Calculated properties

monoclinic Pb3S2Se(010) surface (P21/m, monoclinic), t_film = 9.0 Å by WC (remark: doubtful: it includes the strain energy of another functional's geometry) => surface energy 0.34 J/m²
monoclinic Mg2CdO3 (P2/m, monoclinic) by PBEsol => arithmetic mean of the Voigt and Reuss shear moduli 83.12 GPa, E_VRH 211.0 GPa, Hill-averaged Poisson ratio 0.269, polycrystalline longitudinal sound velocity 7.002 km/s, polycrystalline transverse sound velocity 3.935 km/s, θ_D from the mean sound velocity 590.2 K
monoclinic Y3Sc2InN6(100) surface (C2/m, monoclinic), t_film = 5.0 Å by r²SCAN => workfunction 2.98 eV
monoclinic Mg2ZnN2(100) surface (C2/m, monoclinic), t_film = 13.9 Å by PBEsol => surface energy 1.26 J/m²